As₂B₃GaN₂ (Amm2), with the lattice vectors of GaB₃N₂P₂
functional: LDA
N(E) within ~0.2 eV of EF: 0.072 states/eV per atom

corundum-type In2O3 (R-3c), -3% uniaxial strain along [0001]
functional: PBEsol
remark: doubtful
hole effective mass (harmonic mean over directions): 2.682 m_0